Calculated properties

r2SCAN+U run on AcCaCr2O8 (#119) finished: distance to the next valence band of its spin = 2.16 eV
r2SCAN run on strontium copper borate (#121) finished: distance to the next valence band of its spin = 0.00 eV
r2SCAN+U+rVV10 run on HgMnO8Tc2 (#164) finished: distance to the next valence band of its spin = 0.01 eV
r2SCAN run on CF2NaO3Yb (#62) finished: distance to the next valence band of its spin = 0.00 eV, distance to the valence top of the other spin = 0.14 eV